Calculated properties

the gas-phase reaction MoH2Cp2 + Si(NH2)(OSiH3)3 → MoH2(NH2)Cp + Si(OSiH3)3(cyclo[CHCHCHCHCH]) (second reactant: a molecular model of an amino group on oxide; surface modeled: silicon oxynitride) was studied in transition-state theory with Eckart tunneling on r²SCAN-D4//ωB97X-D3(BJ) (remark: not checked against measurements; another of the model's groups binds in the highest saddle, which may lie too low; part of the path wasn't followed, so the barrier may be higher), where its log10 of the rate constant in cm³ molecule⁻¹ s⁻¹ (100 °C, high-pressure limit) equals -49.9, its log10 of the rate constant in cm³ molecule⁻¹ s⁻¹ (200 °C, high-pressure limit) equals -43.2, its log10 of the rate constant in cm³ molecule⁻¹ s⁻¹ (300 °C, high-pressure limit) equals -38.7 and its log10 of the rate constant in cm³ molecule⁻¹ s⁻¹ (400 °C, high-pressure limit) equals -35.6.
Within DFT-r2SCAN, the point defect $\mathrm{Pd_{Zr}}$ in monoclinic zirconium(IV) oxide (spin state with total moment 1 μB for defect charge -3 and 0 μB for defect charge -4) (remark: it has rearranged away from the named sites; a lower electronic state was found; one vibration describes it poorly; such barriers missed their lab check, and real ones can be far lower) is found to have a classical capture barrier from the configuration-coordinate curves (electron capture at charge -3) of 0.74 eV and a Marcus capture barrier (electron capture at charge -3) of 0.20 eV.